{"compound": "O_i at the asymmetric Σ27 GB of fcc Rh, (1 -4 1)/(-11 -4 5), θ = 35.4°", "system": "site ranked 3 of 146 by stability with a machine-learned interatomic potential (1 = most stable), 1.09 solute atoms/nm²", "method": "r2SCAN", "remark": "not checked against measurements", "segregation energy vs. lowest-energy bulk site in Rh (E_seg < 0: bound) [eV]": -2.10}